short-circuited Mo(110)/Hf0.5Zr0.5O2(001)/Mo(110) capacitor with a polar Pca2_1 film, 8 cation monolayers of ordered alloy, misfit taken up by straining the bcc Mo, abrupt interfaces, no domain walls, 1/2 ML of H added at the top interface (ML = one per outermost cation), upward polarization referred to cubic fluorite
functional: TASK on r2SCAN+rVV10 geometries
remark: the same calculation in HSE06 missed its lab check
electron Schottky barrier height with polarization pointing away from the interface: 2.02 eV
electron SBH at the interface on the head side of the polarization vector: 2.16 eV
Φ_p (P pointing away from the interface): 3.32 eV
hole Schottky barrier height with polarization pointing toward the interface: 3.19 eV

short-circuited W(110)/Hf0.5Zr0.5O2(001)/W(110) capacitor with a polar Pca2_1 film, 8 cation layers, chemically ordered alloy, +1% biaxial epitaxial strain, body-centered cubic W strained into lattice match with the film, sharp-interface monodomain model, P relative to Fm-3m fluorite
functional: PBEsol with a finer k-mesh on r2SCAN+rVV10 geometries
remark: the same calculation in HSE06 missed its lab check
electron Schottky barrier height with polarization pointing away from the interface: 1.35 eV
electron SBH at the interface on the head side of the polarization vector: 1.62 eV
Φ_p (P pointing away from the interface): 2.68 eV
hole Schottky barrier height with polarization pointing toward the interface: 2.40 eV